Computed values

Task: estimate the LAK on r²SCAN geometries result for a Ga atom (bonded to 4 O; 3.95 Å from the defect) at an O vacancy (charge +2; the missing O was bonded to 2 In and 1 Ga; nearest metals In at 2.2 Å, Ga at 2.3 Å, In at 2.4 Å, In at 3.3 Å and Ga at 3.6 Å) in low-density amorphous InGaZnO4 (5.53 g/cm³) (remark: such values missed their lab check; a learned potential made the glass; the sign means little, as η is near 1).
Answer: quadrupole coupling C_Q of ⁷¹Ga -10.2 MHz

Q: What does HSE06 on r²SCAN geometries give for a Ga atom (neighbours O at 1.85, 1.86 and 1.86 Å; H at 1.61 Å; nearest metal Ga at 3.08 Å; 1.61 Å from the defect) at an O vacancy holding one H (charge +1; as H on metal; the missing O was bonded to 1 In, 2 Ga and 1 Zn; nearest metals Ga at 2.0 Å, Ga at 2.2 Å, Zn at 2.2 Å, In at 2.6 Å and Ga at 2.9 Å) in amorphous mixed oxide of indium, gallium and zinc in the atomic proportions 2:3:1 (remark: such values missed their lab check; a learned potential made the glass; includes a lasting rearrangement of the glass)?
A: The quadrupole coupling C_Q of ⁷¹Ga is 22.8 MHz and the field-gradient asymmetry η is 0.47.

Task: estimate the HSE06 on r²SCAN geometries result for a Ga atom (bonded to 4 O at 1.83 to 1.87 Å) in amorphous In-Ga oxide (In:Ga = 1:1) (defect-free, quenched sample 4) (remark: such values missed their lab check; a learned potential made the glass).
Answer: quadrupole coupling C_Q of ⁷¹Ga 9.4 MHz

Q: What does LAK on r²SCAN geometries give for a Ga atom (bonded to 4 O; 3.82 Å from the defect) at an O vacancy holding one H (charge +1; as H on metal; the missing O was bonded to 4 Ga; nearest metals Ga at 1.8 Å, Ga at 2.1 Å, Ga at 2.2 Å, Ga at 2.3 Å and Ga at 3.4 Å) in amorphous form of Ga2O3 (remark: such values missed their lab check; a learned potential made the glass)?
A: The quadrupole coupling C_Q of ⁷¹Ga is 23.9 MHz.

Q: What does HSE06 on r²SCAN geometries give for a Ga atom (with a share of the trapped electrons; neighbours O at 1.89, 1.90 and 1.90 Å; nearest metal In at 2.59 Å; 2.83 Å from the defect) at interstitial H (charge -1; as a hydroxyl; nearest metals Zn at 2.3 Å, Zn at 2.4 Å, Ga at 2.7 Å, Zn at 2.7 Å and Ga at 2.7 Å) in amorphous In-Ga-Zn oxide (In:Ga:Zn = 2:2:1) (remark: such values missed their lab check; a learned potential made the glass; the structure isn't a minimum in HSE06; metals trap two of the electrons, and in HSE06 such forms are almost never as stable as charge +1)?
A: The quadrupole coupling C_Q of ⁷¹Ga is -15.9 MHz and the field-gradient asymmetry η is 0.33.

Task: estimate the LAK on r²SCAN geometries result for a Ga atom (bonded to 6 O at 1.91 to 2.12 Å) in amorphous In-Ga oxide (In:Ga = 2:1) (defect-free, quenched sample 2) (remark: such values missed their lab check; a learned potential made the glass; the sign means little, as η is near 1).
Answer: quadrupole coupling C_Q of ⁷¹Ga 17.4 MHz

Q: What does r²SCAN give for a Ga atom (with a share of the trapped electrons; neighbours O at 1.91, 1.94 and 2.02 Å; nearest metal In at 2.91 Å; 1.58 Å from the defect) at an O vacancy (charge 0; the missing O was bonded to 2 In and 1 Ga; nearest metals Ga at 1.6 Å, In at 2.2 Å, In at 2.6 Å, Ga at 3.0 Å and In at 3.6 Å) in amorphous In-Ga-O with In:Ga = 3:1 (remark: such values missed their lab check; a learned potential made the glass)?
A: The quadrupole coupling C_Q of ⁷¹Ga is -19.5 MHz and the field-gradient asymmetry η is 0.82.

Q: What does LAK on r²SCAN geometries give for a Ga atom (bonded to 4 O at 1.82 to 1.86 Å) (the higher in coupling of 2 such) in amorphous Ga-Zn-O with Ga:Zn = 5:1 (non-defective cell, melt-quench realization 2) (remark: such values missed their lab check; a learned potential made the glass)?
A: The quadrupole coupling C_Q of ⁷¹Ga is 14.0 MHz.